[HISS] K2CaSn2S4 [C2/m], (100) surface plane, film thickness 6.5 Å: theoretical smallest valence-to-conduction band gap at the same k-point = 2.545 eV
[SevenNet-0 (machine-learned potential)] wurtzite-derived zinc silicon nitride, Rh substituting for Zn, 1 out of 8: substitutional energy = 2.21 eV
[HISS] tetragonal barium molybdate, Ti substituting for Mo, 1 out of 4: theoretical HOMO-LUMO energy gap ΔEHL = 3.324 eV, total magnetic moment per cell = 2 μ_B, largest on-site spin moment = 0.814 μ_B
[HSE06] HfWTi2C4 [R-3m], P substituting for C (next to 3 Hf and 3 Ti), 1 out of 16 (remark: doubtful: the cells may differ in a second way, such as a distortion that only some of them made, so their differences needn't come from the stated change): density of states within about 0.4 eV of the Fermi energy = 0.155 states/eV per atom
[r2SCAN+D3(BJ)-ATM] MgTi3C [Pm-3m], neutral vacancy on the C sublattice, 40-atom supercell, elemental reference states: E_form = 3.24 eV
[r2SCAN+rVV10] Na5CuO2S [P4/mmm], Ag substituting for Cu, 1 out of 4 (remark: doubtful: it includes the strain energy of another functional's geometry): substitutional energy = 0.83 eV
[PBEsol+DMFT] MnCoB2 [Pmc2_1]: maximum dynamically screened moment of a d shell in the paramagnetic state = 0.913 μ_B, maximum instantaneous local moment of a d shell = 2.089 μ_B
[PBEsol] Sc8Hf2Zr [P-1], (110) surface plane, film thickness 8.6 Å: work function φ = 3.15 eV
[r2SCAN+SOC] Sc3In5 [Cmmm], neutral vacancy on the In sublattice (site 3 of 3), indium-rich, 32 atoms/cell (remark: doubtful: it includes the strain energy of another functional's geometry): E_form = 1.62 eV
[CHGNet 0.3.0 (machine-learned potential)] Rb4TiVF10 [C2/m]: atomic volume = 19.5 Å^3/atom
[OFR2] Li2WF6 [P-31m] (remark: doubtful: the average over energy may be far from the value at the Fermi level itself, and can even change the other way): density of states within about 0.4 eV of the Fermi energy = 0.900 states/eV per atom
[SG4] In6Al7 [R-3m], Pb substituting for In (16-fold site), 1 in 24: substitutional energy = 0.09 eV
[r2SCAN] TiSn3S8 [R-3m]: lattice parameter a = 7.374 Å, unit-cell edge length c = 17.48 Å
[HSE12s+SOC] CsBiN [C2/m], (110) surface plane, film thickness 9.2 Å (remark: doubtful: it includes the strain energy of another functional's geometry): surface energy γ = 0.14 J m⁻²
[rev-vdW-DF2] TiPt3S3Te3Se2 [Cm]: density of states within about 0.4 eV of the Fermi energy = 0.278 states/eV per atom, mixing energy relative to TiPt3S3Se5 and TiPt3S3Te5 in the Cm structure = 5.530 meV per atom
[HSE06+D3(BJ)] TaMo3ReS10 [Cm]: average electron effective mass = 1.24 mₑ
[HSE06] In2GaP3 [Pmn2_1], Ge substituting for Ga, 1 out of 4: theoretical widest gap in the density of states around EF = 1.024 eV, theoretical HOMO-LUMO energy gap ΔEHL = 0.000 eV
[SevenNet-0 (machine-learned potential)] PtSbTe [P2_13], Cu substituting for Pt, 1 out of 8: substitutional energy = 1.27 eV
[WC] In2GaAl3P6 [Pm], neutral native In interstitial, 24-atom supercell, elemental reference states (remark: doubtful: it includes the strain energy of another functional's geometry): E_form = 3.38 eV
[GAM] Hf2TiNi2 [C2/m], Al substituting for Ni, 1 out of 14: density of states within about 0.4 eV of the Fermi energy = 1.139 states/eV per atom
[HSE06] Pt2Ag [I4/mmm], Pd substituting for Pt, 1 out of 18: density of states within about 0.4 eV of the Fermi energy = 0.765 states/eV per atom
[r2SCAN] Pt2Sn3 [P6_3/mmc], Ru substituting for Sn (10-fold site), 16.7% Ru substitution: density of states within about 0.4 eV of the Fermi energy = 0.574 states/eV per atom
[HSE06] La2PdZn [P2_1/m], (100) surface plane, film thickness 11.1 Å: theoretical Eg = 0.00 eV
[r2SCAN+D3(BJ)] Y8Si3Te3Se [R-3m], neutral vacancy on the Si sublattice, 30-atom supercell, elemental reference states: E_form = 2.73 eV
[r2SCAN+SOC] CdHg3S2Te2 [R3m] (remark: doubtful: it includes the strain energy of another functional's geometry): formation energy from the elements = -0.28 eV atom⁻¹
[r2SCAN] BN (boron nitride) [F-43m]: theoretical widest gap in the density of states around EF = 4.978 eV, theoretical HOMO-LUMO energy gap ΔEHL = 4.978 eV [measured: band gap 6.0 eV (cubic)]
[PBEsol] CoNi4Cu5 [C2/m], (110) surface plane, film thickness 10.1 Å: theoretical Eg = 0.00 eV
[r2SCAN+rVV10] Nb2Sn2Te3S3Se2 [Cm]: atomic volume = 26.7 Å^3/atom
[r2SCAN] V9Zn2Si16 [P1], dopants on mutually distant sites: density of states within about 0.4 eV of the Fermi energy = 0.427 states/eV per atom
[r2SCAN+rVV10] Sr2H2BrI [P4mm], neutral native Br interstitial, 24 atoms per supercell: total magnetic moment per cell = 1 μ_B, largest on-site spin moment = 0.080 μ_B
[r2SCAN] Zr2Ti2NbN5 [R3m]: lattice parameter a = 3.118 Å, unit-cell edge length c = 38.33 Å
[HSE06] InPO4 (indium phosphate) [I4_1/amd]: theoretical widest gap in the density of states around EF = 5.135 eV, theoretical HOMO-LUMO energy gap ΔEHL = 5.135 eV [measured: InPO4 (orthorhombic, Cmcm): band gap 4.5 eV]